Simulation summary

formula  symmetry  functional  resistivity times mean free path, ρλ (mean over directions) [10⁻¹⁶ Ω m²]  resistivity times mean free path, ρλ (in the basal plane) [10⁻¹⁶ Ω m²]  resistivity times mean free path, ρλ (along c) [10⁻¹⁶ Ω m²]  Poisson's ratio (Hill average)  longitudinal speed of sound in a polycrystal [km/s]  transverse speed of sound in a polycrystal [km/s]
LaZrAs2  R-3m  DFT (PBEsol)  17.04  16.56  18.10  0.265  5.033  2.847
Ca2LaY  P4mm  DFT (PBEsol)  20.35  20.35  20.35  0.271  3.471  1.946
In1 Mg2 Zr1  P4/mmm  DFT (PBEsol)  17.69  17.97  17.17  0.227  5.160  3.066
Ag1 C1 Ta1 Ti1  R3m  DFT (PBEsol)  45.73  43.19  51.81  0.334  4.924  2.457